Computed values

crystal  symmetry  case  method  theoretical VBM–CBM gap [eV]
AgIr₂Mg₆  P3̄m1  (112̄0) face, slab thickness = 6.8 Å  HISS  0.00